With r2SCAN+U, we obtain for Rh2NiO4 (space group No. 74) a D_calc of 7.09 g/cm^3 and an energy relative to the most stable decomposition products of 48 meV per atom. Calculations on Pd2Ir5 (space group No. 166) with DFT-r2SCAN yield a D_calc of 19.39 g/cm^3, an energy relative to the most stable decomposition products of 26 meV per atom, a cohesive energy per atom of 6.23 eV per atom and a D(EF) of 1.11 per eV per atom. With DFT-r2SCAN, we obtain for Hf3C2Te (space group No. 194) a D_calc of 12.06 g/cm^3, an energy relative to the most stable decomposition products of 44 meV per atom, a cohesive energy per atom of 7.07 eV per atom and a D(EF) of 0.16 per eV per atom. With DFT-r2SCAN, we obtain for CuCo2Te (space group No. 164) a D_calc of 7.57 g/cm^3, an energy relative to the most stable decomposition products of 163 meV per atom, a cohesive energy per atom of 3.82 eV per atom and a D(EF) of 0.59 per eV per atom.